Computed values

bare Mo(110) slab, reaction MoO2Cl2 → MoO2Cl* + Cl* at a full inhibitor layer of 1-hexyne (bound by BuCCH → C6H9* + ½ H2; 5.9 per nm²), less one molecule per cell,, 1.54 nm² supercell by rev-vdW-DF2//r2SCAN+rVV10 (remark: not checked against measurements; from a constrained structure, not a true saddle; the top may be a constrained point on the way into the layer) → transition-state energy (relative to the separated reactants) 0.09 eV
(101) surface of α-cristobalite SiO₂ with a single-silanol density of 4.9 nm⁻², C atom (in a molecule with no bond to the surface; bonded to H, N and 2 C; one of 2 alike) of intact adsorbed SiH3(NiPr2), areal coverage of 0.61 per square nanometer by PBEsol ΔSCF on r2SCAN+rVV10 geometries (remark: not checked against measurements) → core-level C 1s binding-energy shift (relative to C bonded to H, N and 2 C in gaseous SiH3(NiPr2)) 0.00 eV
bare TiN(100) slab, reaction [C2H3O2]* + Mo(C6H6)2 → [C2H3O2]Mo(C6H6)* + C6H6 at a full inhibitor layer of acetic acid (bound by AcOH → C2H3O2* + ½ H2; 5.6 per nm²), 1.78 nm² supercell by optB88-vdW//r2SCAN+rVV10 (remark: not checked against measurements; a structure isn't fully relaxed; from a constrained structure, not a true saddle) → transition-state energy (relative to the separated reactants) 2.98 eV
wurtzite-structure AlN alloyed with B at 16.7% cation-site occupancy, B atoms filling entire columns along c, zero stress, Al₄₀B₈N₄₈ supercell, homogeneous polarization switching via the layered hexagonal phase by HSE06 on r2SCAN+rVV10 geometries → calculated band gap (at the transition state) 3.6 eV
HfO₂:Al (Pca2₁, 6.25% cation-site substitution, 1.56% of O sites vacant for charge balance), on a (001) polar-phase template at 0% epitaxial strain, in its own energetically favored orientation, one Hf₃₀Al₂O₆₃ quasirandom configuration by r2SCAN (remark: not checked against measurements) → shortest edge of the pseudocubic cell 5.010 Å, middle edge of the pseudocubic cell 5.047 Å, longest edge of the pseudocubic cell 5.244 Å
lithium- and hafnium-codoped wurtzite GaN, with 2.08% and 4.17% of cation sites occupied, respectively, relaxed lattice parameters and positions (zero stress), one Ga₄₅Hf₂LiN₄₈ SQS, no configurational averaging by LDA (remark: not checked against measurements) → static permittivity perpendicular to c (at fixed strain) 10.00, static permittivity along c (at fixed strain) 11.24
monoclinic gallium oxide, N interstitial, charge +2, C1 symmetry, atom: the defect's N, with 2 O and 1 Ga as neighbours by r2SCAN → on-site force constant (stiffest axis, with all other atoms held) 55.6 eV/Å², on-site force constant (middle axis, with all other atoms held) 31.6 eV/Å², on-site force constant (softest axis, with all other atoms held) 4.65 eV/Å²
wurtzite GaN with B on 16.7% of the cation sites, (0001) film at +3% biaxial strain, one quasi-random Ga40B8N48 cell by r2SCAN+rVV10 (remark: not checked against measurements) → electromechanical coupling kt² 3.1 %